DFT results

Calculations on the transition state for diffusion of O into the Si-terminated C49-TiSi2(021) surface (axes a < c < b, 1.2 O atoms/nm², between its most stable site up to 2.37 Å deep and that 2.37 to 4.73 Å deep) with rev-vdW-DF2 (remark: the real surface would probably be partly covered by its own adatoms) yield a height of the oxygen atom over the uppermost atoms of the pristine surface of -3.25 angstrom, a closest oxygen–silicon contact distance of 1.71 angstrom, a closest oxygen–titanium contact distance of 2.00 angstrom and a Bader effective charge of O of -1.62 e.